Calculated properties

[revPBE] tetragonal hafnium oxide(100) slab, 7.1 Å film: ionization energy = 5.67 eV
[PBE+D3] cubic lithium hydride(110) slab (Fm-3m), 14.1 Å film: ionization energy = 4.33 eV
[HSE06@PBE] Ruddlesden-Popper barium orthostannate(001) slab, 19.9 Å film: ionization energy = 5.02 eV
[HSE06@PBE] orthorhombic KNaTe(001) slab (Pnma), 9.4 Å film: ionization energy = 3.99 eV
[DFT-PBE] PbSb2Te4, nanosheet: ionization energy = 5.17 eV
[DFT-r2SCAN] rhombohedral silver cobalt oxide(11-20) slab (R-3m), 7.1 Å film: ionization energy = 4.76 eV
[DFT-PBE] trigonal GaAlNAs(11-20) slab (P3m1), 7.0 Å film: ionization energy = 4.87 eV
[HSE06@PBE] Pb2SSe (R-3m), (11-20) surface, 8.5 Å film: ionization energy = 5.00 eV